Computed values

| crystal | space group | method | result |
|---|---|---|---|
| tetragonal potassium rhenium oxide (K4ReO5) | I4 | r²SCAN | ab-plane effective electron mass 5.1 m_0; me* along c 24 m_0 |
| rhombohedral TlAsF6 | R-3 | r²SCAN | ab-plane effective electron mass 0.81 m_0; me* along c 1.4 m_0 |
| monoclinic lithium lead vanadium oxide (LiPbVO4) | P21/m | r2SCAN+rVV10 | electron m* (∥ b) 1.2 m_0; me* along [101] 1.6 m_0; electron mass 19° off the [10−1] direction 35 m_0 |
| orthorhombic C7H6NNaO3S2 | P212121 | r2SCAN+rVV10 | electron m* (∥ b) 2.9 m_0; electron effective mass me* along the a direction 10 m_0 |